Computed values

According to r²SCAN+rVV10, the reaction GeH4(g) → GeH3* + H* (dissociative adsorption; GeH3 goes to the In rest atom and H to the In adatom) at an adatom and the nearest rest atom (bare In and bare In) on clean InN(0001)-(2×2) with In adatoms (surface supercell of 1.30 nm²) (remark: not checked against measurements; its electronic state is in doubt; the path was followed in a higher electronic state; the surface has already gained unpaired spins) has an adsorption energy before reaction, E(adsorbed) − E(separated) of -0.44 eV.

According to LAK on r²SCAN geometries, crystalline GaP (F-43m) containing 6.25 Si_P impurities per hundred P sites (1.5×10²¹ cm⁻³) (periodically doped with neutral impurities, r2SCAN cell parameters from before doping, excluding SOC) (remark: not checked against measurements) has a hole Fermi energy (Ev − EF) with the acceptors replaced by host atoms and their holes compensated by jellium of 0.321 eV.

According to binary-encounter-Bethe (BEB) theory on G0W0 levels//ωB97X-D3(BJ), gaseous SnF4 (name: tin tetrafluoride) (remark: not checked against measurements) has a total electron ionization cross section at 500 eV of 4.49 Å² and a total electron ionization cross section at 1000 eV of 2.86 Å².

According to r2SCAN meta-GGA, the (01-11) surface of Al2O3 (R-3c) (corundum-type structure, 11.8 Å slab, relaxed in the 1×1 cell, a corrugated cut whose sides interlock by 0.44 Å, with O outermost on both sides) (remark: may depend on the slab's thickness; may be a surface state) has an ionization energy from the highest occupied level of 6.29 eV.

According to HSE06 ΔSCF on r²SCAN geometries, a H–As defect pair (H_i–As_Te) in CdTe (charge 0, atom: Te with 4 Cd at 2.78 to 2.86 Å, 3.8 Å from the defect) (remark: such values missed their lab check, which had only other elements) has a Te 3d binding energy shift with respect to the pristine bulk of 0.14 eV.

According to r2SCAN meta-GGA, Bi solute at the Σ13 (510)/[001] symmetrical tilt grain boundary of bcc Mo (solute on the Mo site 3.5 Å away from the interface plane, boundary area of 0.76 nm² per solute atom) (remark: this method missed its lab check) has a dopant or impurity segregation energy, bulk Mo substitutional site as zero (negative if trapped) of -0.11 eV.

According to ωB97X-D3(BJ), the exit-channel complex of the gas-phase RhCl3 + In(CH3)3 → Rh(CH3)Cl2 + In(CH3)2Cl ligand exchange (spin singlet) has an additional inter-reactant Rh–In bond distance of 2.85 Å, a MBO of the extra Rh–In bond between the two reactants of 0.14, an additional inter-reactant Rh–C bond distance of 2.04 Å, a MBO of the extra Rh–C bond between the two reactants of 1.04, an additional inter-reactant Cl–In bond distance of 2.43 Å and a MBO of the extra Cl–In bond between the two reactants of 0.50.

According to r²SCAN+rVV10, acetic acid adsorbed on bare 4H-SiC(11-20) (intact molecule, surface coverage 0.93 nm^-2) (remark: at best metastable, as a reacted form is lower in r2SCAN+rVV10) has a total Bader charge summed over the adsorbate atoms, net of nuclear charge of -0.77 e and a vacuum level shift ΔE_vac due to adsorption of -0.38 eV.

According to LAK on r²SCAN geometries, a Ga atom (bonded to 4 O; 3.33 Å from the defect) at interstitial H (charge +1; as a hydroxyl; nearest metals Ga at 2.5 Å, Ga at 2.7 Å, Ga at 2.7 Å, In at 2.7 Å and Ga at 3.3 Å) in amorphous In-Ga oxide (In:Ga = 1:2) (remark: such values missed their lab check; a learned potential made the glass; the sign means little, as η is near 1) has a ⁷¹Ga quadrupole coupling C_Q (eQV_zz/h) of 11.2 MHz.

According to PBEsol on HSE06 geometries, a Ru substitutional on Ga in GaN (charge -1, spin 2, about Cs symmetry, nucleus: Ga with 4 N at 1.91 to 1.96 Å, 3.22 Å from the atom with the most spin, mean of 4 alike) (remark: the ground state is unsure; the isotropic part lacks core polarization) has a ⁶⁹Ga isotropic hyperfine coupling of 18.1 MHz and a ⁶⁹Ga anisotropic hyperfine parameter b (A∥ = a + 2b) of 1.07 MHz.

According to PBEsol ΔSCF on r²SCAN+rVV10 geometries, a C atom (bonded to 3 H, and to Ir of the surface) of intact adsorbed CH3 on Ir(111), with a quarter layer of O in fcc hollows (2×2) (coverage 0.98 per nm²) (remark: not checked against measurements) has a XPS chemical shift of C 1s vs. C bonded to 4 H in CH4(g) (adsorbate-free surface work function added) of -2.58 eV.

According to HSE06-D3(BJ)//r²SCAN+rVV10, the etch step (*Ge)GeF3 + H(g) → *Ge• + GeHF3(g) (H• breaking the last Ge-Ge back bond; once the site has reacted with 2 F2) on Si0.5Ge0.5(100) (2×1) reconstruction with one F on each atom of the dimers (cell area 1.22 nm²) (remark: this method missed its lab check on barriers; its electronic state is in doubt; no saddle was found; one random arrangement of the alloy; semilocal DFT tends to lower or remove radicals' barriers) has a highest overall barrier between any state and a later state, with the desorption step counted of 0.60 eV.

At the r²SCAN+rVV10//rev-vdW-DF2 level, the reaction Rh(C2H4)2(Cp)* + O* → Rh(cyclo[CCHCHCHCH])(C2H4)2* + OH* on Rh(100) (remark: this method puts whole depositions too far uphill; an adsorbate's ring lies on the surface, and has nearly left its metal) shows a ΔE_rxn (species adsorbed separately) of -0.59 eV.

According to optB88-vdW on rev-vdW-DF2 geometries, an ordered monolayer of the amine C18H39N (R-NH2 → RNH2*, R = octadecyl) on bare rutile SnO2(110) (2.33 molecules per nm², 1 per cell) (remark: not checked against measurements; sensitive to the slab's thickness) has a per-molecule reaction energy ΔEr (from the uncoated surface and gaseous reactant, ΔEr < 0 favorable) of -4.09 eV.

According to optB88-vdW//rev-vdW-DF2, N2H4(ads) → NH2NH(ads) + H(ads) on Ru(0001) at a PF3 precoverage of 2.9 nm⁻² (A = 1.02 nm²) (remark: not checked against measurements) has a ΔE_rxn (species adsorbed separately) of -0.51 eV.

According to HSE06 ΔSCF on r²SCAN+rVV10 geometries, a C atom (bonded to 2 H, N and C; one of 2 alike) of intact adsorbed HNEt2 on amorphous HfO2 surface with OH at an areal density of 6.7 nm⁻² (surface coverage 0.84 nm⁻²) (remark: its lab check passed, but had no case like this; one small patch, and a learned potential made the glass) has a binding energy Eb of the carbon 1s level with respect to the vacuum level of the surface without adsorbates (calibrated to one measured line) of 290.43 eV.

According to RPBE//rev-vdW-DF2, the elementary step CH3CH(CH3)NC(CH3)NC(CH3)CH3* + * → CH3CH(CH2)NC(CH3)NC(CH3)CH3* + H* on NiAl(100) with Al termination (remark: not checked against measurements) has a ΔE_rxn (species adsorbed separately) of -0.34 eV.

At the TASK on r²SCAN geometries level, α-Ga2O3 (R-3c) with Ti at 6.25% of the Ga positions and a dopant density of 2.6 × 10²¹ /cm³ (q = 0 dopants in a periodic supercell, undoped-host r2SCAN lattice parameters, 1 site symmetry, scalar-relativistic) (remark: not checked against measurements; another form is close in energy, and other methods may prefer it) shows a shift of the valence band maximum on doping, referenced to the host atomic cores of -0.044 eV, an unfolded spectral weight of the valence band maximum of 95 %, an atom-projected weight of Ti at the valence band edge EV of 0.4 %, an energy of the minority-spin valence band edge relative to the majority-spin edge of -0.001 eV, a shift of the conduction band minimum on doping, referenced to the host atomic cores of 0.212 eV and a CBM spectral weight of 94 %.

At the RPBE//rev-vdW-DF2 level, the dissociation of adsorbed SiBr2Cl into adsorbed SiBr2 and Cl on Mo/Si-terminated tetragonal MoSi2(110) (remark: the saddle has no imaginary mode on a rigid slab) shows a forward barrier Ea,fwd, referenced to the adsorbed reactant of 0.28 eV.

At the HSE06 on r²SCAN geometries level, a Ga atom (neighbours O at 1.86, 1.89, 1.91, 2.03 and 2.08 Å; nearest metal Ga at 3.03 Å; 2.99 Å from the defect) at an O vacancy (charge +2; the missing O was bonded to 3 Ga; nearest metals Ga at 1.9 Å, Ga at 2.2 Å, Ga at 2.8 Å, Ga at 3.0 Å and Ga at 3.3 Å) in non-crystalline In-Ga oxide of metal composition In:Ga = 1:5 (remark: such values missed their lab check; a learned potential made the glass; includes a lasting rearrangement of the glass) shows a ⁷¹Ga quadrupole coupling C_Q (eQV_zz/h) of -21.8 MHz and an EFG asymmetry parameter η of 0.48.

According to HISS, an O vacancy with added 2 H near the interface of amorphous Al2O3 on amorphous SiO2 (0.5 Å into the amorphous SiO2 from interface 1) (remark: one site in one model; includes a wider rearrangement of the stack; not checked against measurements) has a reaction energy for defect passivation using H2 molecules as source or sink of atoms, Fermi level at the middle of the amorphous Al2O3 band gap (exothermic negative) of -0.89 eV.

According to HSE06 hybrid DFT, O vacancy close to the GaN(0001)/Al2SiO5 interface (0.8 Å into the amorphous Al2SiO5 from interface 1, the Ga face, (0001), of GaN against Al2SiO5, total charge 0, reaction: the O vacancy + H2 → 2 H on its cations) (remark: one path at one site in one model; the reactants have a lower arrangement; not checked against measurements) has an EIS − E(site⁰) − E(H2, gas) of 1.02 eV.

At the r²SCAN-D4/SMD//B3LYP-D4 with no outer waters level, the ligand substitution reaction [Bi(NH2OH)(H2O)7]³⁺ + NH2OH → [Bi(NH2OH)2(H2O)6]³⁺ + H2O in water (ligand, in any protonation state: hydroxylamine) (remark: the same calculation in ωB97M-V/SMD missed its lab check; the method's mean absolute error on like measurements is 10.1 log units) shows a log10 of the complex formation constant at 25 °C of 3.6.

According to PBEsol on r²SCAN geometries, Li on W's site in amorphous WSi2 (mean over sites) (remark: not checked against measurements; a learned potential made the glass) has an E_sub (vs. bulk Li and bulk W) of 0.75 eV.